r2SCAN+U+rVV10 predicts that MgSn2O5 (No. 6) (non-spin-polarized) has a crystal density of 6.22 g/cm^3.

DFT-r2SCAN predicts that LaInGa2O6 (No. 62) has a crystal density of 6.71 g/cm^3, a decomposition energy ΔEd (compound minus competing phases) of 70 meV atom⁻¹ and an atomisation energy per atom of 5.32 eV per atom.

DFT-r2SCAN gives ZrCo5Rh4 (No. 83) a crystal density of 9.98 g/cm^3, a decomposition energy ΔEd (compound minus competing phases) of 125 meV atom⁻¹, an atomisation energy per atom of 5.29 eV per atom and a total DOS at the Fermi energy of 0.74 per eV per atom.

DFT-r2SCAN predicts that Li3Y2InF12 (No. 15) has a crystal density of 4.32 g/cm^3, a decomposition energy ΔEd (compound minus competing phases) of 2 meV atom⁻¹ and an atomisation energy per atom of 5.13 eV per atom.

DFT-r2SCAN gives Ti2SiO6 (No. 1) a crystal density of 3.26 g/cm^3, a decomposition energy ΔEd (compound minus competing phases) of 46 meV atom⁻¹ and an atomisation energy per atom of 6.63 eV per atom.

DFT-r2SCAN predicts that Mn22IrB6 (No. 225) has a crystal density of 7.40 g/cm^3, a decomposition energy ΔEd (compound minus competing phases) of 56 meV atom⁻¹, an atomisation energy per atom of 4.16 eV per atom and a total DOS at the Fermi energy of 0.49 per eV per atom.

DFT-r2SCAN predicts that Li22Cu4O13 (No. 12) has a crystal density of 3.01 g/cm^3 and a decomposition energy ΔEd (compound minus competing phases) of 33 meV atom⁻¹.

DFT-r2SCAN predicts that BaHfAl (No. 47) has a crystal density of 5.49 g/cm^3, a decomposition energy ΔEd (compound minus competing phases) of 76 meV atom⁻¹, an atomisation energy per atom of 4.24 eV per atom and a total DOS at the Fermi energy of 0.56 per eV per atom.

r2SCAN+U gives Cu3WO6 (No. 205) a crystal density of 6.64 g/cm^3 and a decomposition energy ΔEd (compound minus competing phases) of 21 meV atom⁻¹. When it is measured, the density is 6620 kg/m³.

DFT-r2SCAN gives MnFe4Ga3 (No. 139) a crystal density of 7.84 g/cm^3, a decomposition energy ΔEd (compound minus competing phases) of 78 meV atom⁻¹, an atomisation energy per atom of 3.88 eV per atom and a total DOS at the Fermi energy of 0.55 per eV per atom.

r2SCAN+rVV10 predicts that Y2Sc2ZrP3 (No. 44) has a crystal density of 4.59 g/cm^3, an atomisation energy per atom of 5.56 eV per atom and a total DOS at the Fermi energy of 0.511 per eV per atom.

DFT-r2SCAN gives KDy2AlO5 (No. 140) a crystal density of 6.83 g/cm^3.